When the gas-phase dissociation BMe2(NHtBu) → BMe(NHtBu) + CH3 is calculated with B2GP-PLYP-D3(BJ)//ωB97X-D3(BJ) (remark: not checked against measurements), the dissociation energy at 0 K is 4.20 eV. When the ClO + F channel of gas-phase ClOF dissociation is calculated with ωB97M-V//ωB97X-D3(BJ) (remark: not checked against measurements), the dissociation energy at 0 K is 1.53 eV. When the gas-phase dissociation SiMeBr → SiBr + CH3 is calculated with CCSD(T)//ωB97X-D3(BJ) (remark: not checked against measurements), the dissociation energy at 0 K is 3.07 eV. We ran ωB97M-V//ωB97X-D3(BJ) on the CHClI + Cl channel of gas-phase CHCl2I dissociation (remark: not checked against measurements) and found that its dissociation energy at 0 K is 3.16 eV.